DFT results

Formula  System  Functional  Remark  Result
Ga vacancy near the interface of SiO$_2$ on the polar faces of GaN  6.0 Å into the GaN from interface 1, the Ga face, (0001), of GaN against SiO2, at a site bonded to 4 N  HISS  one site in one model; a metastable level in HSE06; the defect moves or rebonds away from this site; the same calculation in HSE06 missed its lab check  Fermi level position above the GaN VBM where the stable charge state changes between +2 and +1 1.43 eV; Fermi level position above the GaN VBM where the stable charge state changes between +1 and 0 0.95 eV
N vacancy with added 2 H near the interface of pseudomorphic Al0.25Ga0.75N on GaN(0001)  1.0 Å into the Al0.25Ga0.75N from interface 1, the Ga face, (0001), of GaN against Al0.25Ga0.75N  r2SCAN  one site in one model; one charge is only metastable; the same calculation in HSE06 missed its lab check  Fermi level position above the GaN VBM where the stable charge state changes between +2 and +1 -0.89 eV; Fermi level position above the GaN VBM where the stable charge state changes between +1 and 0 2.77 eV; Fermi level position above the GaN VBM where the stable charge state changes between +1 and -1 2.69 eV; Fermi level position above the GaN VBM where the stable charge state changes between 0 and -1 2.61 eV
F on N's site with added H near the interface of Al2O3 on GaN(0001)  4.7 Å into the GaN from interface 1, the Ga face, (0001), of GaN against Al2O3  r2SCAN  one site in one model; one charge is only metastable; its depth differs with its charge; the same calculation in HSE06 missed its lab check  Fermi level position above the GaN VBM where the stable charge state changes between +2 and +1 -0.43 eV
interstitial H near the interface of HfO2 on GaN(0001)  1.3 Å into the amorphous HfO2 from interface 1, the Ga face, (0001), of GaN against HfO2, bonded to 1 O at charge +1, bonded to 2 Hf at charge -1  r2SCAN  one site in one model; a metastable level in HSE06; includes a wider rearrangement of the stack; the H stays a proton, with its electrons on the stack's own atoms; not converged with the cell's size; the same calculation in HSE06 missed its lab check  Fermi level position above the GaN VBM where the stable charge state changes between 0 and -1 1.38 eV
near-interface interstitial O atom in the Al$_2$SiO$_5$-on-GaN(0001) stack  0.0 Å into the amorphous Al2SiO5 from interface 2, the N face, (000-1), of GaN against Al2SiO5, bonded to 1 Al + 3 Ga at charge +2, bonded to 1 Ga + 2 Si at charge -2  TASK  one site in one model; a metastable level in HSE06; the same calculation in HSE06 missed its lab check  Fermi level position above the GaN VBM where the stable charge state changes between 0 and -1 2.21 eV; Fermi level position above the GaN VBM where the stable charge state changes between -1 and -2 2.01 eV
Si dangling bond with three N back-bonds plus an added O atom near the interface between Si$_3$N$_4$ and the polar faces of GaN  1.0 Å into the amorphous Si3N4 from interface 2, the N face, (000-1), of GaN against Si3N4  TASK  one site in one model; one charge is only metastable; a lower structure may be missing; the passivant also bonds to other atoms; the same calculation in HSE06 missed its lab check  Fermi level position above the GaN VBM where the stable charge state changes between 0 and -1 0.11 eV